1. AuCoMn2 [P4/mmm]: DFT-r2SCAN resistivity times mean free path along worst axis 56.0 ×10⁻¹⁶ Ω m²